Computed values

We ran r2SCAN + spin-orbit coupling on holes in FeGeSe (P21/c) (remark: The undoped crystal's own electrons and holes change the coefficient by 10 μV/K or more up to 10²⁰ per cm³ at 600 K and up to 10²⁰ at 900 K, and the second set's often at heavier doping and lower temperature too. Those values, of which some even have their sign reversed, hang on the gap, and on giving electrons and holes the same relaxation time. r2SCAN usually makes a gap too narrow) and found that its highest power factor over relaxation time (300 K) is 22 ×10¹⁰ W/(m K² s), its highest power factor over relaxation time (600 K) is 29 ×10¹⁰ W/(m K² s) and its highest power factor over relaxation time (900 K) is 28 ×10¹⁰ W/(m K² s).
When p-type conduction in Bi1 Cu1 La2 S5 (Pnma) is calculated with HSE06 + spin-orbit coupling, the highest power factor over relaxation time (with a coefficient of at least 100 microvolt per K, 300 K) is 7.4 ×10¹⁰ W/(m K² s).
We ran HSE06 + spin-orbit coupling on conduction-band electrons in Bi1 O8 P2 Y1 (I-4m2) and found that its highest power factor over relaxation time (300 K) is 12 ×10¹⁰ W/(m K² s), its highest power factor over relaxation time (600 K) is 27 ×10¹⁰ W/(m K² s) and its highest power factor over relaxation time (900 K) is 36 ×10¹⁰ W/(m K² s).
We ran HSE06 + spin-orbit coupling on conduction-band electrons in CsNa₃P₄O₁₂·4H₂O (Imm2) and found that its highest power factor over relaxation time (300 K) is 3.1 ×10¹⁰ W/(m K² s), its highest power factor over relaxation time (600 K) is 8.4 ×10¹⁰ W/(m K² s) and its highest power factor over relaxation time (900 K) is 15 ×10¹⁰ W/(m K² s).
When electrons in Ca2HfZrO6 (P21/c) is calculated with HSE06 + spin-orbit coupling, the highest power factor over relaxation time (300 K) is 12 ×10¹⁰ W/(m K² s), the highest power factor over relaxation time (600 K) is 38 ×10¹⁰ W/(m K² s) and the highest power factor over relaxation time (900 K) is 63 ×10¹⁰ W/(m K² s).
When conduction-band electrons in Ba2 Br1 Cu1 O2 (R-3m) is calculated with r2SCAN + spin-orbit coupling, the highest power factor over relaxation time (300 K) is 14 ×10¹⁰ W/(m K² s), the highest power factor over relaxation time (600 K) is 30 ×10¹⁰ W/(m K² s) and the highest power factor over relaxation time (900 K) is 41 ×10¹⁰ W/(m K² s).
We ran r2SCAN + spin-orbit coupling on holes in YSiTe3 (P-31m) (remark: The undoped crystal's own electrons and holes change the coefficient by 10 μV/K or more up to 10¹⁸ per cm³ at 900 K, and the second set's often at heavier doping and lower temperature too. Those values hang on the gap, and on giving electrons and holes the same relaxation time. r2SCAN usually makes a gap too narrow. HSE06 gives these bands a gap of 1.21 eV) and found that its highest power factor over relaxation time (300 K) is 8.7 ×10¹⁰ W/(m K² s), its highest power factor over relaxation time (600 K) is 23 ×10¹⁰ W/(m K² s) and its highest power factor over relaxation time (900 K) is 33 ×10¹⁰ W/(m K² s).
We ran HSE06 + spin-orbit coupling on conduction-band electrons in O8 P2 W1 (Pnma) and found that its highest power factor over relaxation time (300 K) is 31 ×10¹⁰ W/(m K² s), its highest power factor over relaxation time (600 K) is 46 ×10¹⁰ W/(m K² s) and its highest power factor over relaxation time (900 K) is 53 ×10¹⁰ W/(m K² s).
We ran HSE06 + spin-orbit coupling on p-type conduction in chalcopyrite-ordered Ga₂SbAs and found that its highest power factor over relaxation time (300 K) is 5.1 ×10¹⁰ W/(m K² s), its highest power factor over relaxation time (600 K) is 19 ×10¹⁰ W/(m K² s) and its highest power factor over relaxation time (900 K) is 40 ×10¹⁰ W/(m K² s).
We ran r2SCAN + spin-orbit coupling on p-type conduction in K1 O3 Pd1 Pr1 (C2/m) (remark: The undoped crystal's own electrons and holes change the coefficient by 10 μV/K or more up to 10¹⁸ per cm³ at 600 K and up to 10²⁰ at 900 K, and the second set's often at heavier doping and lower temperature too. Those values, of which some even have their sign reversed, hang on the gap, and on giving electrons and holes the same relaxation time. r2SCAN usually makes a gap too narrow. In the DFT code and without spin-orbit coupling, HSE06 gives these bands a gap of 2.33 eV) and found that its highest power factor over relaxation time (300 K) is 26 ×10¹⁰ W/(m K² s), its highest power factor over relaxation time (600 K) is 36 ×10¹⁰ W/(m K² s) and its highest power factor over relaxation time (900 K) is 40 ×10¹⁰ W/(m K² s).
We ran r2SCAN + spin-orbit coupling on electrons in HfZrGe2O8 (I-4m2) and found that its highest power factor over relaxation time (with a coefficient of at least 100 microvolt per K, 300 K) is 3.0 ×10¹⁰ W/(m K² s) and its highest power factor over relaxation time (with a coefficient of at least 100 microvolt per K, 600 K) is 9.1 ×10¹⁰ W/(m K² s).
When conduction-band electrons in vacancy-ordered double perovskite cesium tellurium iodide is calculated with r2SCAN + spin-orbit coupling, the highest power factor over relaxation time (300 K) is 8.7 ×10¹⁰ W/(m K² s), the highest power factor over relaxation time (600 K) is 22 ×10¹⁰ W/(m K² s) and the highest power factor over relaxation time (900 K) is 33 ×10¹⁰ W/(m K² s).
When p-type conduction in Ga3 Ge2 O14 Sb1 Sr3 (P321) is calculated with r2SCAN + spin-orbit coupling (remark: The holes are so heavy that they may hop rather than move in bands, which the calculation assumes), the highest power factor over relaxation time (300 K) is 11 ×10¹⁰ W/(m K² s), the highest power factor over relaxation time (600 K) is 12 ×10¹⁰ W/(m K² s) and the highest power factor over relaxation time (900 K) is 11 ×10¹⁰ W/(m K² s).
We ran r2SCAN + spin-orbit coupling on conduction-band electrons in Mg6 O8 Zr1 (Fm-3m) and found that its highest power factor over relaxation time (300 K) is 9.6 ×10¹⁰ W/(m K² s), its highest power factor over relaxation time (600 K) is 25 ×10¹⁰ W/(m K² s) and its highest power factor over relaxation time (900 K) is 39 ×10¹⁰ W/(m K² s).
We ran r2SCAN + spin-orbit coupling on conduction-band electrons in Au2 F6 Pd1 (P-1) (remark: The undoped crystal's own electrons and holes change the coefficient by 10 μV/K or more up to 10¹⁹ per cm³ at 600 K and up to 10²⁰ at 900 K, and the second set's often at heavier doping and lower temperature too. Those values hang on the gap, and on giving electrons and holes the same relaxation time. r2SCAN usually makes a gap too narrow. HSE06 gives these bands a gap of 1.90 eV) and found that its highest power factor over relaxation time (300 K) is 17 ×10¹⁰ W/(m K² s), its highest power factor over relaxation time (600 K) is 34 ×10¹⁰ W/(m K² s) and its highest power factor over relaxation time (900 K) is 42 ×10¹⁰ W/(m K² s).
When conduction-band electrons in α-strontium metasilicate is calculated with HSE06 + spin-orbit coupling, the highest power factor over relaxation time (300 K) is 2.8 ×10¹⁰ W/(m K² s), the highest power factor over relaxation time (600 K) is 7.9 ×10¹⁰ W/(m K² s) and the highest power factor over relaxation time (900 K) is 14 ×10¹⁰ W/(m K² s).
When conduction-band electrons in trilithium heptaphosphide (Li₃P₇) (P2₁2₁2₁) is calculated with HSE06 + spin-orbit coupling, the highest power factor over relaxation time (300 K) is 15 ×10¹⁰ W/(m K² s), the highest power factor over relaxation time (600 K) is 23 ×10¹⁰ W/(m K² s) and the highest power factor over relaxation time (900 K) is 26 ×10¹⁰ W/(m K² s).
When conduction-band electrons in Ba2 N2 Zn1 (I4/mmm) is calculated with r2SCAN + spin-orbit coupling (remark: The undoped crystal's own electrons and holes change the coefficient by 10 μV/K or more up to 10¹⁸ per cm³ at 600 K and up to 10¹⁹ at 900 K, and the second set's often at heavier doping and lower temperature too. Those values hang on the gap, and on giving electrons and holes the same relaxation time. r2SCAN usually makes a gap too narrow. HSE06 gives these bands a gap of 1.21 eV), the highest power factor over relaxation time (300 K) is 9.9 ×10¹⁰ W/(m K² s), the highest power factor over relaxation time (600 K) is 27 ×10¹⁰ W/(m K² s) and the highest power factor over relaxation time (900 K) is 47 ×10¹⁰ W/(m K² s).
When p-type conduction in Au1 Cu2 S4 Sb1 (I-42m) is calculated with r2SCAN + spin-orbit coupling (remark: The undoped crystal's own electrons and holes change the coefficient by 10 μV/K or more up to 10²⁰ per cm³ at 300 K, up to 10²⁰ at 600 K and up to 10²¹ at 900 K, and the second set's often at heavier doping and lower temperature too. Those values hang on the overlap, and on giving electrons and holes the same relaxation time. r2SCAN can close a real gap. HSE06 gives these bands a gap of 0.34 eV), the highest power factor over relaxation time (300 K) is 13 ×10¹⁰ W/(m K² s), the highest power factor over relaxation time (600 K) is 40 ×10¹⁰ W/(m K² s) and the highest power factor over relaxation time (900 K) is 56 ×10¹⁰ W/(m K² s).
We ran HSE06 + spin-orbit coupling on electrons in wurtzite AlN (P63mc) and found that its highest power factor over relaxation time (with a coefficient of at least 100 microvolt per K, 900 K) is 12 ×10¹⁰ W/(m K² s).
When p-type conduction in zirconium oxysulfide (ZrOS) (P2₁3) is calculated with HSE06 + spin-orbit coupling, the highest power factor over relaxation time (with a coefficient of at least 100 microvolt per K, 300 K) is 7.7 ×10¹⁰ W/(m K² s).
We ran HSE06 + spin-orbit coupling on conduction-band electrons in In4 P4 S1 Zn1 (R3m) and found that its highest power factor over relaxation time (300 K) is 1.3 ×10¹⁰ W/(m K² s), its highest power factor over relaxation time (600 K) is 3.6 ×10¹⁰ W/(m K² s) and its highest power factor over relaxation time (900 K) is 6.5 ×10¹⁰ W/(m K² s).
We ran r2SCAN + spin-orbit coupling on p-type conduction in Cd1 Ga1 Sb1 Te1 (R3m) (remark: The undoped crystal's own electrons and holes change the coefficient by 10 μV/K or more up to 10¹⁸ per cm³ at 300 K, up to 10¹⁹ at 600 K and up to 10¹⁹ at 900 K, and the second set's often at heavier doping and lower temperature too. Those values, of which some even have their sign reversed, hang on the gap, and on giving electrons and holes the same relaxation time. r2SCAN usually makes a gap too narrow. HSE06 gives these bands a gap of 0.41 eV) and found that its highest power factor over relaxation time (300 K) is 3.9 ×10¹⁰ W/(m K² s), its highest power factor over relaxation time (600 K) is 13 ×10¹⁰ W/(m K² s) and its highest power factor over relaxation time (900 K) is 26 ×10¹⁰ W/(m K² s).
When p-type conduction in B6 C1 (R-3m) is calculated with r2SCAN + spin-orbit coupling (remark: The undoped crystal's own electrons and holes change the coefficient by 10 μV/K or more up to 10²¹ per cm³ at 300 K, up to 10²¹ at 600 K and up to 10²¹ at 900 K, and the second set's often at heavier doping and lower temperature too. Those values hang on the overlap, and on giving electrons and holes the same relaxation time. r2SCAN can close a real gap), the highest power factor over relaxation time (300 K) is 22 ×10¹⁰ W/(m K² s), the highest power factor over relaxation time (600 K) is 34 ×10¹⁰ W/(m K² s) and the highest power factor over relaxation time (900 K) is 33 ×10¹⁰ W/(m K² s).
We ran HSE06 + spin-orbit coupling on p-type conduction in Ga4 Hg1 P4 Se1 (R3m) and found that its highest power factor over relaxation time (300 K) is 2.8 ×10¹⁰ W/(m K² s), its highest power factor over relaxation time (600 K) is 8.7 ×10¹⁰ W/(m K² s) and its highest power factor over relaxation time (900 K) is 16 ×10¹⁰ W/(m K² s).
When conduction-band electrons in Ba3 Bi2 Ca1 O9 (P-3m1) is calculated with r2SCAN + spin-orbit coupling (remark: The undoped crystal's own electrons and holes change the coefficient by 10 μV/K or more up to 10¹⁸ per cm³ at 600 K and up to 10¹⁹ at 900 K, and the second set's often at heavier doping and lower temperature too. Those values hang on the gap, and on giving electrons and holes the same relaxation time. r2SCAN usually makes a gap too narrow. HSE06 gives these bands a gap of 1.38 eV), the highest power factor over relaxation time (300 K) is 2.0 ×10¹⁰ W/(m K² s), the highest power factor over relaxation time (600 K) is 5.4 ×10¹⁰ W/(m K² s) and the highest power factor over relaxation time (900 K) is 9.8 ×10¹⁰ W/(m K² s).
We ran HSE06 + spin-orbit coupling on electrons in CsVO3 (Pbcm) (remark: The electrons are so heavy that they may hop rather than move in bands, which the calculation assumes) and found that its highest power factor over relaxation time (300 K) is 12 ×10¹⁰ W/(m K² s), its highest power factor over relaxation time (600 K) is 18 ×10¹⁰ W/(m K² s) and its highest power factor over relaxation time (900 K) is 19 ×10¹⁰ W/(m K² s).
When p-type conduction in Be4 Cd1 Te5 (I-4m2) is calculated with r2SCAN + spin-orbit coupling, the highest power factor over relaxation time (with a coefficient of at least 100 microvolt per K, 300 K) is 5.4 ×10¹⁰ W/(m K² s).
We ran r2SCAN + spin-orbit coupling on electrons in PbPtF6 (R-3m) and found that its highest power factor over relaxation time (300 K) is 4.5 ×10¹⁰ W/(m K² s), its highest power factor over relaxation time (600 K) is 17 ×10¹⁰ W/(m K² s) and its highest power factor over relaxation time (900 K) is 33 ×10¹⁰ W/(m K² s).
When conduction-band electrons in Ga2 Ge2 O7 (C2/m) is calculated with HSE06 + spin-orbit coupling, the highest power factor over relaxation time (300 K) is 2.2 ×10¹⁰ W/(m K² s), the highest power factor over relaxation time (600 K) is 6.2 ×10¹⁰ W/(m K² s) and the highest power factor over relaxation time (900 K) is 11 ×10¹⁰ W/(m K² s).
When electrons in La6CrO12 (R-3) is calculated with r2SCAN + spin-orbit coupling (remark: The undoped crystal's own electrons and holes change the coefficient by 10 μV/K or more up to 10¹⁸ per cm³ at 600 K and up to 10²⁰ at 900 K, and the second set's often at heavier doping and lower temperature too. Those values, of which some even have their sign reversed, hang on the gap, and on giving electrons and holes the same relaxation time. r2SCAN usually makes a gap too narrow. HSE06 gives these bands a gap of 2.03 eV; The electrons are so heavy that they may hop rather than move in bands, which the calculation assumes), the highest power factor over relaxation time (300 K) is 3.7 ×10¹⁰ W/(m K² s), the highest power factor over relaxation time (600 K) is 2.6 ×10¹⁰ W/(m K² s) and the highest power factor over relaxation time (900 K) is 1.9 ×10¹⁰ W/(m K² s).
When p-type conduction in Hf1 N1 P1 Zn1 (R-3m) is calculated with r2SCAN + spin-orbit coupling (remark: The undoped crystal's own electrons and holes change the coefficient by 10 μV/K or more up to 10¹⁹ per cm³ at 600 K and up to 10²⁰ at 900 K, and the second set's often at heavier doping and lower temperature too. Those values hang on the gap, and on giving electrons and holes the same relaxation time. r2SCAN usually makes a gap too narrow. HSE06 gives these bands a gap of 0.78 eV), the highest power factor over relaxation time (300 K) is 7.3 ×10¹⁰ W/(m K² s), the highest power factor over relaxation time (600 K) is 20 ×10¹⁰ W/(m K² s) and the highest power factor over relaxation time (900 K) is 31 ×10¹⁰ W/(m K² s).